DFT results

Crystal & Symmetry & Theory & Result \\
\hline
Cu2CoTeO6 & Ibca & r2SCAN+U+rVV10 & shear modulus 67 GPa; Young's modulus E 177 GPa \\
Cu$_{10}$In$_{7}$ & No. 12 & r2SCAN, from the optical spectrum & plasma frequency of the Drude term 5.40 eV \\
SrGeN & No. 166 & r2SCAN+rVV10 & bulk elastic modulus 62 GPa \\
Sc2Ge2O7 & Fd-3m & hybrid DFT (HSE06) & calculated electronic band gap 5.60 eV \\